Within ωB97X-D3(BJ), gaseous SbCl3(thf)⁺ (doublet, cation of: trichloro(tetrahydrofuran)antimony) is found to have a shortest centre–ligand Sb–Cl bond distance of 2.260 Å, a center-to-ligand d_max(Sb–Cl) of 2.321 Å, a Sb–O distance of 2.217 Å, a Cl-Sb-Cl bond angle (min.) of 102 °, a largest Cl–Sb–Cl bond angle of 104 ° and a smallest Cl–Sb–O bond angle of 91 °.